Computed values

Task: estimate the r²SCAN with HSE06 band edges result for a Li substitutional on Mg in Mg₆TiO₈ in Fm-3m (remark: further charges may be stable).
Answer: emission width at 300 K (electron capture at charge 0) 0.76 eV

Q: What does r²SCAN with HSE06 band edges give for a Na vacancy defect in Na₂CaZrSi₂O₇F₂ in P2₁/c (4e site (0.11, 0.07, 0.12)) (remark: further charges may be stable)?
A: The emission width at 300 K (electron capture at charge 0) is 0.85 eV.

Q: What does r²SCAN with HSE06 band edges give for a Te vacancy defect in La₂Ag₂O₂TeSe in P4mm?
A: The emission width at 300 K (electron capture at charge +1) is 0.36 eV.

Q: What does r²SCAN with HSE06 band edges give for a F vacancy defect in Rb₂Bi₂(SeO₃)₃F₂ in Cm (remark: further charges may be stable)?
A: The emission width at 300 K (hole capture at charge -1) is 0.63 eV.

Task: estimate the r²SCAN with HSE06 band edges result for an Al substitutional on Si in Ca₄Si₂O₇F₂ in P2₁/c (4e site (0.23, 0.19, 0.63)).
Answer: emission width at 300 K (electron capture at charge 0) 0.77 eV

Q: What does r²SCAN+rVV10 with HSE06 band edges give for a Mo substitutional on vanadium in vanadium pentoxide (V₂O₅) in Pnma (Wyckoff site 4c, atomic coordinates 0.37, 0.25, 0.02)?
A: The emission width at 300 K (hole capture at charge 0) is 0.39 eV.

Task: estimate the r²SCAN with HSE06 band edges result for a native P interstitial in magnesium silicon phosphide (MgSiP₂) in Pna2₁ (remark: further charges may be stable).
Answer: emission width at 300 K (electron capture at charge 0) 0.29 eV

Task: estimate the r²SCAN with HSE06 band edges result for a Be substitutional on B in Sr₃Ge₂B₆O₁₆ in P-1 (Wyckoff position 2i (0.27, 0.74, 0.3)) (remark: further charges may be stable).
Answer: emission width at 300 K (electron capture at charge 0) 0.88 eV

Q: What does r²SCAN with HSE06 band edges give for a F substitutional on O in TiSn₉O₂₀ in C2/m (Wyckoff position 4i (0.06, 0, 0.25)) (remark: further charges may be stable)?
A: The emission width at 300 K (hole capture at charge 0) is 0.59 eV.

Task: estimate the r²SCAN+rVV10 with HSE06 band edges result for a Cd vacancy defect in MgCdSe₂ in P-4m2.
Answer: emission width at 300 K (electron capture at charge -1) 0.40 eV

Q: What does r²SCAN+rVV10 with HSE06 band edges give for a Te substitutional on Br in CsNb₄Br₁₁ in Pmma (Wyckoff position 4j (0.09, 0.5, 0.22))?
A: The emission width at 300 K (hole capture at charge -1) is 0.29 eV.

Q: What does DD-RSH-CAM give for Ga on Li's site in ferroelectric LiNbO3 in R3c (remark: further charges may be stable)?
A: The emission width at 300 K (hole capture at charge +1) is 0.68 eV.

Task: estimate the r²SCAN with HSE06 band edges result for a Ca vacancy defect in nordenskiöldine (CaSn(BO₃)₂).
Answer: emission width at 300 K (electron capture at charge -1) 0.85 eV

Task: estimate the r²SCAN with HSE06 band edges result for O vacancy in YOF in P21/c (remark: further charges may be stable).
Answer: emission width at 300 K (electron capture at charge +2) 0.70 eV

Task: estimate the r²SCAN with HSE06 band edges result for an In vacancy defect in InAl₃P₄ in P-43m (remark: further charges may be stable).
Answer: emission width at 300 K (electron capture at charge +3) 0.27 eV

Task: estimate the r²SCAN+rVV10 with HSE06 band edges result for a N substitutional on S in CsKZrS₃ in C2/c (site (0.22, 0.04, 0.5), multiplicity 8, Wyckoff letter f).
Answer: emission width at 300 K (electron capture at charge 0) 0.51 eV